{"formula": "RhPt", "sg": "R-3m", "case": "(11-20) surface, 9.5 Å film", "xc": "PBEsol", "density of states within about 0.2 eV of the Fermi energy [states/eV per atom]": 1.787}
{"formula": "TaC", "case": "(11-20) film, about 8 Å thick", "xc": "PBEsol", "remark": "doubtful", "density of states within about 0.2 eV of the Fermi energy [states/eV per atom]": 0.365}
{"formula": "hexagonal ZrN", "sg": "P6₃/mmc, hexagonal", "case": "(10-10)-oriented surface, 5.5-Å-thick slab", "xc": "PBE", "density of states within about 0.2 eV of the Fermi energy [states/eV per atom]": 0.408}
{"formula": "monoclinic TaNb₃AsP₃", "sg": "Cm, monoclinic", "case": "(010)-oriented surface, 5.0-Å-thick slab", "xc": "r2SCAN", "density of states within about 0.2 eV of the Fermi energy [states/eV per atom]": 0.713}
{"formula": "hexagonal CoCuSn", "sg": "P6₃/mmc, hexagonal", "xc": "PBE", "density of states within about 0.2 eV of the Fermi energy [states/eV per atom]": 0.678}
{"formula": "Ag2CuAl2", "sg": "Immm", "case": "(010) surface, 5.9 Å film", "xc": "r2SCAN", "density of states within about 0.2 eV of the Fermi energy [states/eV per atom]": 0.442}
{"formula": "rhombohedral PdAu", "sg": "R-3m, rhombohedral", "case": "(11-20)-oriented surface, 10.1-Å-thick slab", "xc": "PBE", "remark": "doubtful", "density of states within about 0.2 eV of the Fermi energy [states/eV per atom]": 0.814}
{"formula": "orthorhombic WTiO₄", "sg": "Cmmm, orthorhombic", "case": "(010)-oriented surface, 6.9-Å-thick slab", "xc": "vdW-DF-C09", "density of states within about 0.2 eV of the Fermi energy [states/eV per atom]": 0.740}